Task: estimate the r2SCAN result for the (0001) surface of SrCu4As2 [R-3m].
Answer: DFT-r2SCAN adsorption energy of atomic hydrogen -0.86 eV, r²SCAN adsorption energy of CH₃ -0.20 eV and r2SCAN adsorption energy of H relative to that of CH₃ -0.66 eV